Simulation summary

We ran hybrid DFT (HSE06) on Cs4CuRbSb2 in R-3m, rhombohedral (remark: doubtful: it includes the strain energy of another functional's geometry) and found that its E_f is -0.40 eV/atom.
We ran mBEEF on a neutral Ta-site vacancy in K3O9Ta2Zr in P-3m1, trigonal (30-atom cell, from the pure elements) (remark: doubtful: it includes the strain energy of another functional's geometry) and found that its E_form is 19.07 eV.